[r2SCAN] orthorhombic FePt2 [No. 63]: volume = 14.4 Å³/atom